Relaxed structures from a DFT study of an N vacancy near the interface of SiO2 on GaN(1-100)

They can include metastable forms and reference structures, such as a clean host or a free molecule. Learned potentials proposed many of the starting structures, and made any amorphous part.

A periodic cell (Ga80H4N79O70Si35, charge -1), relaxed in r2SCAN:
268
Lattice="12.7344 0 0 0 10.3688 0 -0.7418 0.9081 25.2844" pbc="T T T"
N 10.895 4.722 0.413
Ga 10.909 2.748 0.596
N 4.576 4.858 0.639
Ga 1.394 8.063 0.612
N 10.854 9.909 0.645
N 1.466 10.054 0.601
Ga 1.408 2.814 0.694
N 7.715 4.638 0.707
N 1.399 4.767 0.673
Ga 7.74 8.036 0.697
Ga 10.937 7.953 0.651
Ga 4.596 2.901 0.811
Ga 4.55 8.076 0.804
N 4.623 10.033 0.827
N 7.7 10.005 0.905
Ga 7.734 2.723 0.951
Ga 12.523 0.257 1.504
Ga 12.486 5.442 1.48
N 12.514 2.208 1.575
Ga 9.345 5.384 1.556
Ga 2.969 5.499 1.608
N 9.345 7.332 1.621
N 12.551 7.395 1.588
Ga 9.35 0.231 1.728
Ga 2.988 0.301 1.7
N 9.409 2.177 1.725
N 2.985 2.252 1.688
Ga 6.17 5.448 1.666
N 2.922 7.442 1.675
N 6.16 7.391 1.683
Ga 6.149 0.286 1.843
N 6.114 2.226 1.836
Ga 12.516 2.842 3.424
N 2.975 4.829 3.44
N 9.361 4.793 3.422
N 12.514 4.804 3.352
Ga 12.537 8.025 3.43
N 12.533 9.99 3.375
Ga 9.379 2.841 3.526
Ga 2.971 2.873 3.514
N 6.157 4.82 3.497
Ga 2.946 8.044 3.509
Ga 6.161 8.019 3.528
Ga 9.356 7.989 3.467
N 9.357 9.947 3.524
N 2.971 10.001 3.502
Ga 6.152 2.871 3.616
N 6.152 9.968 3.611
Ga 10.968 0.241 4.389
Ga 1.358 0.267 4.383
N 1.361 2.223 4.382
N 7.78 2.204 4.443
N 10.966 2.199 4.411
Ga 1.358 5.447 4.358
Ga 7.777 5.441 4.393
Ga 10.961 5.436 4.365
Ga 4.551 5.461 4.414
N 1.362 7.399 4.412
N 4.545 7.406 4.423
N 7.767 7.385 4.414
N 10.96 7.385 4.381
Ga 7.775 0.246 4.458
Ga 4.544 0.267 4.469
N 4.541 2.221 4.463
Ga 10.948 2.849 6.246
Ga 1.369 2.854 6.231
N 1.379 4.808 6.199
N 4.567 4.814 6.242
N 7.776 4.801 6.221
N 10.966 4.803 6.214
Ga 10.963 8.021 6.232
N 1.375 9.99 6.215
N 10.958 9.977 6.222
Ga 7.772 2.848 6.274
Ga 4.554 2.861 6.288
Ga 1.379 8.033 6.26
Ga 4.552 8.034 6.275
Ga 7.765 8.026 6.26
N 4.551 9.985 6.277
N 7.765 9.977 6.273
Ga 6.179 5.445 7.148
N 9.37 7.386 7.145
Ga -0.2 0.258 7.168
Ga 2.953 0.259 7.177
N 2.954 2.211 7.152
N 6.169 2.212 7.162
N 9.359 2.202 7.178
N 12.522 2.213 7.155
Ga -0.178 5.438 7.206
Ga 2.956 5.444 7.17
Ga 9.373 5.433 7.151
N -0.198 7.389 7.181
N 2.964 7.399 7.2
N 6.157 7.396 7.164
Ga 6.158 10.624 7.17
Ga 9.37 10.616 7.163
Ga 2.951 2.848 8.992
Ga 9.345 2.839 9.026
Ga -0.211 2.864 8.993
Ga 6.171 2.86 8.998
N 2.995 4.797 8.986
N 6.205 4.811 8.973
N 9.374 4.786 8.975
Ga -0.178 8.024 9.034
Ga 6.152 8.033 9.014
Ga 9.379 8.02 8.986
N -0.202 9.976 8.983
N 2.97 9.987 8.996
N 6.157 9.982 8.986
N 9.354 9.976 8.987
N -0.13 4.817 9.055
Ga 2.962 8.04 9.066
N 1.357 2.164 9.854
N 4.575 2.203 9.86
N 10.93 2.186 9.927
Ga 7.799 5.414 9.929
Ga 10.966 5.394 9.937
Ga 4.602 5.458 9.879
N 10.957 7.35 9.917
N 7.776 7.37 9.858
Ga 4.562 10.62 9.913
Ga 7.746 10.637 9.887
Ga 10.956 10.599 9.909
N 7.739 2.223 9.961
N 4.569 7.42 9.995
N 1.375 7.461 10.024
Ga 1.383 10.578 9.957
Ga 1.539 5.497 10.169
Ga 1.176 2.975 11.609
Ga 7.799 8.05 11.645
Ga 4.522 2.879 11.658
N 4.664 4.809 11.675
Ga 10.996 7.935 11.748
N 10.952 9.889 11.706
N 4.544 10.029 11.74
N 7.725 9.996 11.689
Ga 10.901 2.808 11.77
Ga 7.688 2.852 11.83
N 7.803 4.787 11.776
N 10.845 4.751 11.765
N 1.412 9.909 11.775
Ga 4.606 8.099 11.874
Ga 1.464 7.967 11.998
Ga 2.975 5.632 12.313
N 2.851 2.321 12.432
N -0.258 2.018 12.632
N 9.3 2.121 12.649
Ga -0.164 5.13 12.636
Ga 6.194 5.428 12.644
N 6.285 7.381 12.627
N 9.346 7.406 12.635
Ga 9.349 10.557 12.594
Ga -0.205 10.456 12.695
Ga 6.138 10.596 12.694
Ga 2.94 10.697 12.718
N 6.051 2.19 12.769
Ga 9.35 5.425 12.8
N -0.182 7.158 12.844
N 3.201 7.496 13.164
H 9.355 2.401 13.63
O 2.458 4.655 13.765
Si 2.736 3.095 13.997
Si -0.063 2.692 14.229
O 12.286 4.246 14.229
O 6.139 4.502 14.205
Si 9.286 8.149 14.245
O -0.162 9.447 14.227
O 6.153 9.582 14.217
O 9.276 9.747 14.2
H 2.987 10.463 14.22
Si 5.701 2.976 14.338
Si 6.429 8.006 14.275
Si 12.213 7.904 14.457
O 9.374 5.019 14.582
O 1.462 2.429 14.749
O 4.132 2.8 14.734
Si 3.697 7.48 14.896
O 7.887 7.624 14.901
O 10.66 7.64 14.909
O 5.289 7.132 15.009
O 11.657 1.78 15.098
O 6.416 2.191 15.536
O 0.22 7.236 15.724
O 3.672 8.903 15.73
O 2.978 6.375 15.856
Si 9.306 4.672 16.141
O 10.311 3.465 16.532
O 7.843 4.116 16.526
Si 11.316 2.236 16.599
Si 7.174 2.707 16.858
O 8.165 1.475 17.128
O -0.044 2.708 17.293
O 9.597 5.815 17.253
Si 0.14 7.489 17.331
Si 3.901 9.133 17.324
O 10.706 0.993 17.433
Si 2.847 6.359 17.481
O 0.441 9.072 17.52
O 2.805 10.265 17.723
O 1.294 6.509 17.918
O 3.649 7.672 18.007
O 5.298 9.607 18.027
Si 9.283 1.097 18.196
O 6.294 2.973 18.174
O 3.454 5.039 18.198
O 11.519 7.205 18.15
Si 1.414 9.923 18.476
Si 10.127 6.516 18.598
Si 0.401 2.45 18.817
O 8.924 10.079 18.866
O 0.729 0.888 19.036
O 1.665 3.357 19.099
O 8.979 7.543 19.091
O 9.386 2.289 19.296
Si 3.094 3.975 19.378
O 4.158 2.775 19.507
Si 5.745 2.524 19.61
Si 5.625 9.81 19.626
O 1.787 8.948 19.69
O 11.954 2.908 19.806
O 6.061 0.975 19.89
O 10.414 5.604 19.934
Si 8.533 8.884 19.854
O 6.915 8.911 20.082
Si 10.557 2.398 20.417
O 4.282 9.542 20.52
O 6.411 3.358 20.838
O 3.042 4.664 20.834
Si 2.887 8.755 20.838
O 10.806 0.901 20.941
O 3.294 7.217 20.941
O 8.135 5.343 21.156
O 5.432 5.755 21.221
O 9.408 9.056 21.229
Si 9.739 5.086 21.322
O 10.055 3.501 21.481
Si 3.837 5.854 21.544
Si 6.677 4.771 21.571
O 12.047 9.008 21.775
Si 10.683 9.905 21.795
O 2.049 9.165 22.148
O 10.328 5.771 22.705
Si 0.569 9.314 22.792
O 3.467 5.784 23.131
O 0.31 10.904 23.114
O 6.703 4.699 23.193
O 10.522 10.434 23.308
O 2.631 0.914 23.844
O 8.212 11.068 23.823
O 8.266 6.638 23.948
O 5.429 11.1 23.888
Si 9.873 6.483 24.102
O 5.622 6.839 24.123
O 0.537 8.455 24.157
Si 9.748 1.054 24.287
Si 1.096 1.311 24.265
Si 6.898 5.884 24.266
O 10.099 2.618 24.362
O 0.791 2.876 24.369
Si 4.032 6.636 24.374
O 10.443 7.943 24.363
Si 4.031 1.326 24.505
O 4.075 2.922 24.547
O 3.469 8.118 24.517
H 7.036 8.753 24.472
Si 6.863 1.193 24.55
O 6.957 2.765 24.671
H 0.691 6.015 24.992

A periodic cell (Ga80H4N79O70Si35, net moment 1 μB), relaxed in r2SCAN:
268
Lattice="12.7344 0 0 0 10.3688 0 -0.7418 0.9081 25.2844" pbc="T T T"
N 10.895 4.712 0.416
Ga 10.907 2.738 0.594
N 4.573 4.846 0.638
Ga 1.393 8.05 0.611
N 10.854 9.897 0.642
N 1.465 10.04 0.603
Ga 1.406 2.801 0.691
N 7.713 4.623 0.709
N 1.397 4.754 0.676
Ga 10.935 7.943 0.651
Ga 7.738 8.023 0.699
Ga 4.593 2.889 0.808
Ga 4.549 8.065 0.807
N 4.622 10.02 0.83
Ga 7.732 2.708 0.948
N 7.698 9.992 0.907
Ga 12.521 0.244 1.498
Ga 12.483 5.43 1.477
N 12.512 2.194 1.576
Ga 9.342 5.371 1.552
Ga 2.968 5.486 1.606
N 9.344 7.319 1.627
N 12.549 7.382 1.592
Ga 9.349 0.218 1.724
Ga 2.986 0.287 1.698
N 2.982 2.238 1.689
N 9.407 2.163 1.725
Ga 6.167 5.434 1.664
N 2.919 7.428 1.679
N 6.158 7.377 1.69
Ga 6.148 0.273 1.841
N 6.112 2.213 1.837
Ga 12.512 2.828 3.418
N 2.971 4.814 3.444
N 9.354 4.781 3.425
N 12.509 4.79 3.356
Ga 12.534 8.011 3.429
N 12.53 9.976 3.377
Ga 9.374 2.828 3.521
Ga 2.968 2.859 3.509
N 6.15 4.808 3.504
Ga 2.942 8.03 3.509
Ga 6.157 8.005 3.528
Ga 9.353 7.976 3.467
N 9.354 9.934 3.526
N 2.967 9.987 3.505
Ga 6.149 2.858 3.611
N 6.149 9.954 3.614
Ga 10.965 0.228 4.383
Ga 1.354 0.253 4.376
N 1.357 2.209 4.383
N 7.777 2.192 4.446
N 10.962 2.185 4.411
Ga 1.354 5.432 4.353
Ga 4.543 5.447 4.416
Ga 7.771 5.428 4.391
Ga 10.954 5.424 4.357
N 1.357 7.384 4.42
N 4.54 7.392 4.433
N 7.764 7.372 4.421
N 10.959 7.373 4.39
Ga 7.772 0.233 4.454
Ga 4.54 0.253 4.465
N 4.538 2.207 4.463
Ga 1.364 2.836 6.222
Ga 10.941 2.835 6.236
N 1.37 4.791 6.206
N 7.766 4.791 6.23
N 10.954 4.791 6.215
Ga 10.96 8.01 6.234
N 1.37 9.975 6.218
N 10.953 9.964 6.225
Ga 4.552 2.848 6.279
Ga 7.768 2.837 6.269
N 4.552 4.801 6.258
Ga 1.374 8.018 6.258
Ga 4.545 8.021 6.276
Ga 7.76 8.016 6.258
N 4.547 9.971 6.28
N 7.761 9.966 6.276
N 2.952 2.196 7.15
Ga 6.169 5.435 7.149
Ga 9.363 5.426 7.148
N 6.165 2.202 7.165
N 9.355 2.195 7.18
N 12.516 2.193 7.151
Ga -0.194 5.427 7.182
Ga 2.941 5.432 7.173
N -0.198 7.377 7.202
N 2.954 7.383 7.215
N 6.152 7.385 7.172
N 9.367 7.377 7.154
Ga -0.204 10.606 7.162
Ga 2.949 10.609 7.171
Ga 6.154 10.613 7.164
Ga 9.365 10.609 7.157
Ga -0.227 2.843 8.972
Ga 2.958 2.835 8.972
Ga 9.338 2.837 9.017
Ga 6.168 2.852 8.99
N -0.175 4.798 9.038
N 2.958 4.79 9.017
N 6.185 4.804 8.986
N 9.36 4.786 8.987
Ga 6.148 8.028 9.009
Ga 9.372 8.021 8.983
N -0.204 9.953 8.991
N 2.963 9.961 8.999
N 6.152 9.976 8.988
N 9.352 9.976 8.991
Ga -0.175 8.001 9.054
Ga 2.954 8.012 9.074
N 1.358 2.146 9.823
N 4.57 2.196 9.861
N 10.928 2.193 9.929
Ga 7.782 5.418 9.928
Ga 10.941 5.409 9.932
Ga 4.582 5.455 9.876
N 7.77 7.372 9.865
N 10.951 7.36 9.94
Ga 1.381 10.562 9.938
Ga 4.556 10.608 9.906
Ga 7.741 10.637 9.88
Ga 10.95 10.603 9.903
N 7.737 2.223 9.961
N 4.562 7.409 10
Ga 1.424 5.408 10.12
N 1.386 7.392 10.089
Ga 1.267 2.909 11.569
Ga 7.789 8.059 11.647
Ga 4.539 2.871 11.653
N 4.623 4.817 11.68
N 10.951 9.936 11.718
N 4.543 10.018 11.737
N 7.724 10.004 11.686
Ga 10.913 2.834 11.759
Ga 7.697 2.854 11.822
N 7.8 4.793 11.786
N 10.878 4.783 11.779
Ga 10.969 7.989 11.757
N 1.403 9.931 11.771
Ga 4.605 8.091 11.861
Ga 1.451 8.005 12.017
N 2.882 2.301 12.448
Ga 3.01 5.598 12.457
N -0.21 2.106 12.602
N 9.318 2.151 12.646
Ga 6.183 5.429 12.649
N 6.273 7.379 12.626
N 9.337 7.427 12.65
Ga 9.336 10.586 12.596
Ga -0.249 5.314 12.717
Ga -0.202 10.513 12.688
Ga 6.14 10.594 12.688
Ga 2.954 10.673 12.718
N 6.063 2.189 12.755
Ga 9.336 5.449 12.811
N -0.209 7.265 12.884
N 3.168 7.482 13.152
H 9.366 2.431 13.628
O 2.528 4.594 13.867
Si 2.776 3.024 14.041
Si -0.021 2.737 14.22
O -0.306 4.316 14.221
O 6.08 4.494 14.199
O -0.186 9.552 14.25
O 6.129 9.581 14.209
O 9.227 9.779 14.199
H 2.959 10.428 14.216
Si 5.718 2.947 14.338
Si 6.408 8.008 14.275
Si 9.257 8.183 14.259
Si 12.187 8.015 14.504
O 9.451 5.032 14.582
O 1.473 2.376 14.753
O 4.166 2.683 14.759
Si 3.674 7.503 14.912
O 7.865 7.628 14.903
O 10.639 7.716 14.934
O 11.63 1.876 15.049
O 5.259 7.129 14.99
O 6.486 2.181 15.506
O 0.204 7.322 15.744
O 3.674 8.933 15.719
O 2.934 6.411 15.855
Si 9.343 4.695 16.151
O 7.879 4.117 16.484
Si 11.342 2.261 16.59
O 10.367 3.517 16.575
Si 7.22 2.707 16.842
O 8.21 1.477 17.104
O 9.598 5.853 17.249
O 0.011 2.682 17.256
Si 3.899 9.166 17.323
O 10.736 1.005 17.4
Si 0.125 7.544 17.364
Si 2.827 6.393 17.488
O 0.422 9.126 17.552
O 2.799 10.294 17.708
O 1.276 6.551 17.926
O 3.643 7.701 17.991
O 5.296 9.632 18.021
O 6.331 2.978 18.145
Si 9.315 1.085 18.179
O 3.448 5.074 18.183
O 11.501 7.246 18.166
Si 1.423 9.961 18.496
Si 10.121 6.531 18.613
Si 0.418 2.477 18.806
O 8.963 10.052 18.82
O 0.764 0.929 19.073
O 1.658 3.414 19.091
O 8.957 7.531 19.113
O 9.393 2.263 19.292
O 4.162 2.788 19.43
Si 3.105 3.997 19.358
Si 5.748 2.545 19.577
Si 5.628 9.832 19.623
O 11.939 2.937 19.75
O 1.806 8.97 19.69
Si 8.541 8.896 19.846
O 6.058 0.998 19.877
O 10.423 5.605 19.933
O 6.925 8.945 20.07
Si 10.572 2.398 20.403
O 4.294 9.548 20.522
O 6.391 3.389 20.807
O 3.092 4.657 20.826
Si 2.899 8.759 20.842
O 10.857 0.909 20.93
O 3.294 7.215 20.919
O 8.148 5.339 21.158
O 5.455 5.796 21.228
O 9.418 9.085 21.213
Si 9.749 5.082 21.322
O 10.069 3.496 21.47
Si 3.857 5.866 21.538
Si 6.682 4.784 21.565
O 12.055 8.998 21.772
Si 10.703 9.914 21.785
O 2.057 9.152 22.153
O 10.336 5.763 22.707
Si 0.575 9.299 22.794
O 3.471 5.789 23.121
O 0.313 10.887 23.116
O 6.701 4.69 23.187
O 10.526 10.437 23.298
O 2.631 0.899 23.847
O 8.212 11.053 23.825
O 5.429 11.083 23.89
O 8.268 6.622 23.952
Si 9.875 6.474 24.102
O 5.623 6.83 24.133
O 0.539 8.438 24.158
Si 9.747 1.045 24.283
Si 1.097 1.298 24.264
Si 6.897 5.871 24.265
O 10.094 2.61 24.362
O 0.79 2.862 24.37
Si 4.032 6.629 24.373
O 10.441 7.935 24.365
Si 6.862 1.179 24.549
Si 4.031 1.312 24.505
O 4.076 2.908 24.547
O 3.468 8.11 24.523
H 7.04 8.737 24.475
O 6.955 2.752 24.668
H 0.689 6.003 24.994

A periodic cell (Ga80H4N79O70Si35, charge +1), relaxed in r2SCAN:
268
Lattice="12.7344 0 0 0 10.3688 0 -0.7418 0.9081 25.2844" pbc="T T T"
N 10.896 4.702 0.415
Ga 10.908 2.728 0.588
N 4.573 4.833 0.633
Ga 10.936 7.934 0.648
Ga 1.395 8.037 0.606
N 10.857 9.887 0.638
N 1.467 10.027 0.602
Ga 1.407 2.79 0.685
N 7.714 4.61 0.706
N 1.399 4.742 0.672
Ga 7.74 8.012 0.696
Ga 4.595 2.876 0.8
Ga 4.551 8.055 0.805
N 4.625 10.008 0.83
Ga 7.734 2.695 0.94
N 7.701 9.98 0.905
Ga 12.523 0.232 1.49
Ga 9.342 5.36 1.544
Ga 12.484 5.419 1.468
N 12.513 2.182 1.572
Ga 2.97 5.474 1.597
N 9.347 7.307 1.629
N 12.55 7.37 1.592
Ga 9.352 0.206 1.717
Ga 2.989 0.275 1.691
N 2.984 2.226 1.686
N 9.408 2.151 1.722
Ga 6.168 5.421 1.656
N 2.921 7.415 1.679
N 6.16 7.364 1.69
Ga 6.151 0.261 1.836
N 6.114 2.2 1.833
Ga 12.513 2.814 3.409
N 2.972 4.801 3.442
N 9.352 4.768 3.424
N 12.509 4.777 3.353
Ga 12.535 7.998 3.423
N 12.531 9.962 3.375
Ga 2.969 2.846 3.5
Ga 9.374 2.815 3.514
N 6.15 4.795 3.503
Ga 2.943 8.017 3.504
Ga 6.159 7.992 3.524
Ga 9.355 7.964 3.463
N 9.356 9.921 3.524
N 2.969 9.973 3.504
Ga 6.15 2.846 3.604
N 6.15 9.941 3.614
Ga 1.354 5.418 4.341
Ga 10.951 5.411 4.345
Ga 1.355 0.239 4.366
Ga 7.774 0.22 4.446
Ga 10.967 0.214 4.375
N 1.358 2.195 4.38
N 7.777 2.179 4.446
N 10.963 2.171 4.408
Ga 4.544 5.435 4.408
Ga 7.77 5.416 4.386
N 1.358 7.369 4.423
N 4.54 7.379 4.436
N 7.766 7.359 4.423
N 10.962 7.36 4.395
Ga 4.542 0.239 4.456
N 4.539 2.194 4.461
Ga 1.364 2.82 6.211
Ga 10.94 2.819 6.225
N 1.367 4.776 6.204
N 7.761 4.779 6.235
N 10.946 4.776 6.209
Ga 10.961 7.997 6.232
N 1.372 9.959 6.216
N 10.954 9.95 6.226
Ga 4.553 2.835 6.269
Ga 7.767 2.825 6.261
N 4.55 4.789 6.261
Ga 1.375 8.005 6.252
Ga 4.546 8.009 6.271
Ga 7.762 8.004 6.252
N 4.548 9.958 6.281
N 7.762 9.954 6.277
N 2.952 2.181 7.147
N 12.516 2.172 7.146
Ga 6.165 5.424 7.147
Ga 9.36 5.415 7.141
Ga 9.367 10.598 7.149
N 6.165 2.192 7.167
N 9.356 2.184 7.179
Ga -0.204 5.414 7.155
Ga 2.938 5.422 7.158
N -0.192 7.363 7.217
N 2.953 7.371 7.223
N 6.152 7.373 7.175
N 9.369 7.365 7.159
Ga -0.203 10.585 7.153
Ga 2.949 10.593 7.16
Ga 6.155 10.603 7.155
Ga -0.238 2.819 8.954
Ga 2.963 2.825 8.955
Ga 6.169 2.843 8.983
Ga 9.338 2.828 9.006
N -0.212 4.775 9.013
N 2.943 4.782 9.019
N 6.17 4.797 9.002
N 9.353 4.778 8.991
Ga 6.154 8.022 9
Ga 9.375 8.015 8.977
N -0.195 9.933 8.997
N 2.959 9.947 9.001
N 6.152 9.969 8.988
N 9.356 9.968 8.991
Ga -0.168 7.98 9.064
Ga 2.955 7.996 9.073
N 1.36 2.154 9.825
N 4.567 2.191 9.865
N 10.927 2.187 9.928
Ga 7.777 5.415 9.92
Ga 10.926 5.409 9.929
Ga 4.561 5.456 9.865
N 7.772 7.366 9.87
Ga 1.383 10.566 9.927
Ga 4.557 10.598 9.895
Ga 7.744 10.63 9.871
Ga 10.952 10.595 9.898
N 7.738 2.217 9.958
Ga 1.358 5.343 10.047
N 4.562 7.401 10.001
N 10.955 7.358 9.954
N 1.412 7.323 10.139
Ga 1.328 2.926 11.558
Ga 7.796 8.06 11.645
Ga 10.922 2.84 11.749
Ga 4.548 2.853 11.651
N 4.601 4.823 11.685
N 4.547 10.008 11.733
N 7.73 10.003 11.682
N 10.959 9.954 11.724
Ga 7.713 2.84 11.811
N 7.814 4.783 11.79
N 10.898 4.791 11.785
Ga 10.963 8.01 11.762
Ga 4.622 8.088 11.839
N 1.403 9.931 11.763
Ga 1.424 8.017 12.014
N 2.901 2.289 12.467
N -0.172 2.161 12.578
N 9.334 2.157 12.645
Ga 6.225 5.422 12.642
N 6.274 7.37 12.627
Ga 9.339 10.594 12.597
N 6.072 2.188 12.743
N 9.339 7.433 12.656
Ga -0.193 10.546 12.679
Ga 6.15 10.59 12.679
Ga 2.96 10.652 12.704
Ga -0.287 5.375 12.761
Ga 9.348 5.456 12.815
Ga 3.279 5.555 12.803
N -0.212 7.304 12.906
N 3.157 7.439 13.149
H 9.378 2.436 13.628
O 2.564 4.505 14.011
Si 2.795 2.916 14.097
Si -0.009 2.749 14.218
O -0.22 4.34 14.226
O 5.933 4.494 14.178
O 6.12 9.581 14.2
O 9.203 9.789 14.197
H 2.941 10.388 14.198
Si 5.714 2.916 14.335
Si 6.408 8.012 14.276
Si 9.251 8.195 14.266
O -0.186 9.602 14.25
Si 12.184 8.069 14.528
O 9.487 5.043 14.581
O 1.462 2.297 14.759
O 4.187 2.545 14.787
O 7.86 7.625 14.902
O 10.638 7.751 14.941
O 11.602 1.919 15.017
O 5.245 7.142 14.986
Si 3.672 7.551 14.955
O 6.555 2.198 15.47
O 3.685 8.985 15.721
O 0.205 7.373 15.759
O 2.913 6.454 15.859
Si 9.365 4.713 16.159
O 7.893 4.141 16.463
Si 11.348 2.271 16.581
O 10.388 3.539 16.59
Si 7.251 2.723 16.831
O 8.238 1.494 17.088
O 0.033 2.669 17.226
O 9.613 5.879 17.243
Si 3.901 9.209 17.339
O 10.748 1.009 17.382
Si 0.119 7.586 17.385
Si 2.817 6.425 17.504
O 0.42 9.166 17.566
O 2.796 10.332 17.707
O 1.269 6.585 17.937
O 3.643 7.735 17.98
O 5.301 9.661 18.024
O 6.337 2.983 18.116
Si 9.33 1.081 18.171
O 3.45 5.105 18.173
O 11.493 7.284 18.174
Si 1.427 9.995 18.512
Si 10.122 6.547 18.622
Si 0.425 2.503 18.789
O 8.971 10.04 18.785
O 0.778 0.964 19.091
O 1.655 3.457 19.063
O 8.944 7.529 19.12
O 9.398 2.249 19.291
Si 3.11 4.015 19.342
O 4.163 2.802 19.383
Si 5.748 2.563 19.554
Si 5.635 9.854 19.633
O 11.929 2.964 19.708
O 1.819 8.994 19.69
Si 8.545 8.907 19.84
O 6.059 1.022 19.873
O 10.433 5.613 19.93
O 6.932 8.968 20.07
Si 10.585 2.403 20.393
O 4.301 9.56 20.526
O 6.385 3.417 20.776
O 3.116 4.659 20.814
Si 2.908 8.764 20.845
O 10.897 0.918 20.919
O 3.3 7.217 20.893
O 8.158 5.342 21.154
O 5.468 5.821 21.227
O 9.43 9.108 21.196
Si 9.759 5.085 21.319
O 10.081 3.499 21.46
Si 3.868 5.877 21.528
Si 6.688 4.798 21.555
O 12.062 8.992 21.764
Si 10.721 9.924 21.772
O 2.064 9.135 22.159
O 10.345 5.761 22.705
Si 0.579 9.284 22.793
O 3.473 5.795 23.107
O 0.318 10.873 23.114
O 6.703 4.684 23.177
O 10.533 10.44 23.286
O 2.634 0.885 23.846
O 8.215 11.037 23.824
O 5.432 11.067 23.889
O 8.271 6.612 23.953
Si 9.878 6.468 24.099
O 5.626 6.822 24.136
O 0.538 8.422 24.157
Si 9.749 1.037 24.276
Si 1.1 1.286 24.26
Si 6.899 5.86 24.259
O 10.093 2.603 24.359
O 0.793 2.849 24.367
Si 4.034 6.622 24.368
O 10.444 7.928 24.365
Si 6.864 1.166 24.544
Si 4.035 1.298 24.501
O 4.08 2.894 24.543
O 3.467 8.101 24.524
H 7.044 8.723 24.473
O 6.957 2.74 24.662
H 0.69 5.99 24.99
